Computed values

first intermediate in the aqueous cleavage of the Ti-O bond of Ti(OH)2F-OTi(OH)3 (a cluster model of TiO2) by F⁻, 3 further explicit waters, etchant at 1 mol/L, a path on which the metal first binds the new group; at this point: with the bond whole and a new group other than water on the metal / B3LYP-D4/C-PCM / d(Ti–O) for the bond to the leaving group: 1.907 Å
the first transition state in the aqueous cleavage of the Ti-O bond of Ti(OH)3-OTi(OH)3 (a cluster model of TiO2) by F⁻, 3 further explicit waters, etchant at 1 mol/L, a path on which the metal first binds the new group; at this point: Ti-F forms / B3LYP-D4/C-PCM / d(Ti–O) for the bond to the leaving group: 1.834 Å / imaginary-mode frequency νi (magnitude): 125 cm⁻¹ / incipient Ti–F bond length: 2.719 Å / ∠(incoming group···central atom–leaving group): 82 °
the first transition state in the aqueous cleavage of the Ti-O bond of Ti(OH)3-OTi(OH)3 (a cluster model of TiO2) by Cl⁻, 3 further explicit waters, etchant at 1 mol/L, a path on which the metal first binds the new group; at this point: Ti-Cl forms / B3LYP-D4/C-PCM / d(Ti–O) for the bond to the leaving group: 1.927 Å / imaginary-mode frequency νi (magnitude): 58 cm⁻¹ / incipient Ti–Cl bond length: 3.166 Å / ∠(incoming group···central atom–leaving group): 83 °
gaseous Ti(OEt), name: ethoxotitanium / ωB97X-D3(BJ) (remark: a ground state's spin is unsure) / distance between Ti and O: 1.822 Å
fourth transition state in the aqueous cleavage of the Ti-O bond of Ti(OH)2F-OTi(OH)3 (a cluster model of TiO2) by H2O2 (keeping its O-O bond), 3 further explicit waters, etchant at 1 mol/L, a path on which the metal first binds the new group; at this point: H transfer / B3LYP-D4/C-PCM / d(Ti–O) for the bond to the leaving group: 1.899 Å / imaginary-mode frequency νi (magnitude): 756 cm⁻¹
first intermediate in the aqueous cleavage of the Ti-O bond of Ti(OH)3-OTi(OH)3 (a cluster model of TiO2) by HF2⁻ with NH4⁺, 3 further explicit waters, etchant at 1 mol/L, its parts already together, a path on which the metal first binds the new group; at this point: with the bond whole and a new group other than water on the metal / B3LYP-D4/C-PCM / d(Ti–O) for the bond to the leaving group: 1.819 Å / titanium–fluorine distance in the new bond: 1.845 Å / angle between the newly formed bond and the leaving-group bond: 132 °
gaseous Ti(OEt)3⁺, singlet, cation of: triethoxotitanium / ωB97X-D3(BJ) / Ti–O interatomic distance (central atom to ligand): 1.729 Å / θ_O-Ti-O: 115 °
the transition state in the aqueous cleavage of the Ti-O bond of Ti(OH)3-OSi(OH)3 (a cluster model of a silicate of Ti) by water, 3 further explicit waters, in pure water, hydrolysis; at this point: Ti-O breaks / B3LYP-D4/C-PCM / d(Ti–O) for the bond to the leaving group: 2.786 Å / imaginary-mode frequency νi (magnitude): 74 cm⁻¹